DFT results

* ordered Sc2Cd0.5Zn0.5Cu [R-3m, No. 166]: PET-MAD-S 1.6 (machine-learned potential) C44 38.11 GPa, Poisson's ratio (Voigt–Reuss–Hill average) 0.285, v_L (polycrystal) 4.990 km/s, S-wave velocity of the polycrystalline material 2.738 km/s, θ_D^el 343.5 K